Simulation summary

orthorhombic In2 La1 Pd1 in Cmcm; PBEsol; density of states within about 0.4 eV of the Fermi energy 0.575 states/eV per atom; largest normal-mode wavenumber at the simulation cell's Brillouin-zone center 157.2 cm-1